compound; space group; system; method; remark; result
hexagonal WC; P-6m2, No. 187; biaxially strained by +0.5% in the (0001) plane; PET-OMat-S (machine-learned potential); -; "energy relative to the unstrained cell 1.345 meV/atom; mean in-plane stress, positive in tension 4.039 GPa"
ZnCaO2; P3m1, No. 156; biaxially strained by +1% in the (0001) plane; PET-OMat-S (machine-learned potential); -; "energy relative to the unstrained cell 1.984 meV/atom; mean in-plane stress, positive in tension 2.584 GPa"
ordered LiTa0.5Nb0.5O3; R-3, No. 148; biaxially strained by +1% in the (0001) plane; PBE; doubtful: it includes the strain energy of another functional's geometry; energy relative to the unstrained cell -2.497 meV/atom
ordered Sn0.25Ge0.125Si0.625; Cm, No. 8; [100] axis strained by +2%, remaining dimensions unchanged; PBE; -; "energy relative to the unstrained cell 3.825 meV/atom; uniaxial stress, positive in tension 2.419 GPa"
ordered Si0.5Ge0.5; Cm, No. 8; [100] axis strained by +3%, remaining dimensions unchanged; Tersoff (force field); -; "energy relative to the unstrained cell 8.996 meV/atom; uniaxial stress, positive in tension 4.038 GPa"
Cd4Hg4S7Se; Pm; +0.5% biaxial strain in the (001) plane; PBEsol; -; "energy relative to the unstrained cell 0.296 meV/atom; mean in-plane stress, positive in tension 0.392 GPa"
α-Si3N4; P31c; -1.5% uniaxial strain along [0001]; PBEsol; -; "energy relative to the unstrained cell 2.951 meV/atom; uniaxial stress, positive in tension -5.869 GPa"
Ti6CN5; P2/m, No. 10; +3% uniaxial deformation along [010]; MACE-MPA-0 (machine-learned potential); -; "energy relative to the unstrained cell 11.12 meV/atom; uniaxial stress, positive in tension 12.18 GPa"
ordered AlSe0.5S0.5; P-6m2, No. 187; biaxially strained by -1.5% in the (0001) plane; r²SCAN+rVV10; -; "energy relative to the unstrained cell 4.648 meV/atom; mean in-plane stress, positive in tension -2.154 GPa"
Ba3HfTi2O9; Pmm2; +1.6% biaxial strain in the (001) plane; PBE; -; "energy relative to the unstrained cell 6.140 meV/atom; mean in-plane stress, positive in tension 4.559 GPa"
Fe2VTi; P4/mmm, No. 123; +2% equibiaxial strain in (001), other strain components zero; MACE-MPA-0 (machine-learned potential); -; "energy relative to the unstrained cell 10.34 meV/atom; mean in-plane stress, positive in tension 6.513 GPa"
HgMg3S2Se2; P3m1; -2% biaxial strain in the (11-20) plane; MACE-MPA-0 (machine-learned potential); -; "energy relative to the unstrained cell 4.572 meV/atom; mean in-plane stress, positive in tension -1.369 GPa"